RhAl [Pm-3m], on the lattice of CoAl by MACE-MPA-0 (machine-learned potential) => longitudinal wave velocity of the polycrystalline aggregate 8.201 km s⁻¹, isotropic aggregate VS 4.487 km s⁻¹, θD^el 658.4 K
CoNiSn2 [Pmm2], +2.4% uniaxial strain along [100] by DFT (PBE) => net magnetization 0.1 μB per atom